{"formula": "elementary step CH2* + O* → CH* + OH* on Rh(100)", "xc": "rev-vdW-DF2", "remark": "this method missed its lab check", "activation energy relative to the separately adsorbed reactants [eV]": 0.83}
{"formula": "the reaction Ir(MeCp)(cod)* + O* → Ir(cyclo[CH2CH2CHCHCH2CHCHCH])(MeCp)* + OH* on Ir(100)", "case": "cod: 1,5-cyclooctadiene", "xc": "RPBE//rev-vdW-DF2", "activation energy relative to the separately adsorbed reactants [eV]": 1.24}